Simulation summary

Crystal & Space group & System & Theory & E(ε) − E(0) [meV/atom] & Average in-plane stress (tensile positive) [GPa] \\
\hline
4H-SiC & No. 186 & +1.5% biaxial strain parallel to (0001) & DFT (LDA) & 8.244 & 8.747 \\